Task: estimate the vdW-DF3-opt1 result for Ba2ZnSeO6 (Fm-3m) (+1.2% biaxial strain in the (001) plane).
Answer: lowest optical phonon at the zone centre (negative if imaginary) 104.3 cm⁻¹

Task: estimate the HSE result for V₂Al (Cmcm) (at 3 GPa).
Answer: calculated band gap 0.00 eV

Q: What does DD-RSH-CAM give for NaLiZnSe₂ (P3m1)?
A: The calculated band gap is 2.77 eV.

Task: estimate the GGA-PBEsol result for Sr₃CuAg₂As₃ (R32) (at 4 GPa).
Answer: density of states within about 0.2 eV of the Fermi level 0.194 states/eV per atom

Task: estimate the GGA-PBEsol result for ordered Ga₀.₄Al₀.₆N (Imm2).
Answer: volume 10.8 Å³ per atom

Q: What does r²SCAN give for HfSi₂C₃ (Imm2) (remark: without LO-TO splitting)?
A: The top optical phonon is 800 cm⁻¹.

Q: What does vdW-DF2 give for CsSnFBr₂ (P2₁/m) (remark: doubtful)?
A: The hole mass (harmonic mean over directions) is 1.196 m_e.

Q: What does HSE give for Hf3NbC2Si2 (P3m1) (remark: doubtful: it includes the strain energy of another functional's geometry)?
A: The energy of formation is -0.80 eV per atom.